compound  case  functional  remark  result
polar o-HfO$_{2}$ (101) (bulk Pmn2_1, free-standing slab, 5 cation layers)  indices referred to a 3.4 × 5.1 × 3.8 Å cell, clean surfaces, faces labeled by the as-cut polarization  HSE06 on r2SCAN+rVV10 geometries  not checked against measurements; the film left that phase as it relaxed, and what it became depends on the search; the k-mesh can miss a band edge  ionisation energy (polarization's positive face) 8.19 eV; ionisation energy (polarization's negative face) 8.23 eV; electron affinity (polarization's positive face) 2.88 eV; electron affinity (polarization's negative face) 2.92 eV; calculated band gap (counting any surface states) 5.31 eV
unsupported 10-cation-layer Hf$_{0.5}$Zr$_{0.5}$O$_{2}$ (101) slab cleaved from the tetragonal P42/nmc phase  clean slab, Hf and Zr on alternating planes, indexed to a 3.6 × 3.6 × 5.2 Å bulk cell  r2SCAN+rVV10  the same calculation in HSE06 missed its lab check; the k-mesh can miss a band edge  ionisation energy (from the bulk band edge, mean of both faces) 7.60 eV
free-standing (211) slab of antipolar orthorhombic (Pbca) ZrO$_{2}$ with 5 cation layers  Miller indices referred to a 10.1 × 5.3 × 5.1 Å cell, under -1.5% biaxial strain, clean surfaces  r2SCAN+rVV10  not checked against measurements; the k-mesh can miss a band edge  ionisation energy (mean of both faces) 7.18 eV; electron affinity (mean of both faces) 3.15 eV; calculated band gap (counting any surface states) 4.02 eV